DFT results

When an O atom (neighbours Ga at 1.84 Å (which has 4 O), Ga at 1.85 Å (4 O), In at 2.16 Å (5 O); 2.94 Å from the defect) at an O vacancy (charge 0; the missing O was bonded to 2 Ga and 1 Zn; nearest metals Zn at 1.4 Å, Ga at 1.7 Å, Ga at 2.8 Å, Ga at 3.6 Å and In at 3.7 Å) in low-density amorphous InGaZnO4 (5.24 g/cm³) is calculated with DFT-r2SCAN (remark: such values missed their lab check; a learned potential made the glass), the nuclear quadrupole coupling constant C_Q of ¹⁷O is 5.67 MHz and the asymmetry parameter η of the electric field gradient tensor is 0.43.